Crystal, Case, Method, Remark, "log₁₀ of the equilibrium fractional surface coverage of the undissociated molecule at 250 °C, reactions excluded"
amorphous HfO₂ with 6.7 OH per 100 Å² of surface, "HfCl4 adsorbed on a full inhibitor layer of methanethiol (bound by MeSH + OH* → CH3S* + H2O; 3.3 per nm²), less one molecule per cell,, 1.19 nm² cell, gas at 10 Pa", transition-state theory on rev-vdW-DF2//r²SCAN+rVV10, not checked against measurements; one patch of a glass that a learned potential made; with estimated vibrations, -1.6